First-principles data

otherwise hydrogen-terminated Si(111) surface, band of the rock of SiH3 bonded to Si (2 modes per cell) at the reacting site after the step SiH4(g) → SiH3* + H* (at two neighbouring top atoms (bare Si and bare Si)), in-plane cell area of 1.2 nm² by r²SCAN+rVV10 (remark: the product may have lower forms) -> intensity-weighted mean harmonic frequency 519 cm-1, harmonic frequency with H replaced by D 422 cm-1